Computed values

| compound | symmetry | system | method | remark | result |
|---|---|---|---|---|---|
| GaPbIO6 | #149 | - | r²SCAN | - | a 5.154 angstrom; lattice parameter c 5.437 angstrom; mass per unit volume 6.637 g/cm^3; average nearest-neighbor distance 1.975 angstrom; minimum distance from Ga to its nearest neighbors 1.985 angstrom; longest Ga–X distance (X = first-shell neighbor) 1.985 angstrom |
| Pt3TeS2Se3 | Cm | -1% uniaxial strain along [010] | rVV10 | without LO-TO splitting | top zone-centre optical mode 292 cm⁻¹ |